Computed values

AM05 gives LaNi (space group Cmcm) a mean atomic volume of 22 Å³ per atom.

BLYP gives NaInO$_2$ (space group R$\bar{3}$m) a mean atomic volume of 13 Å³ per atom.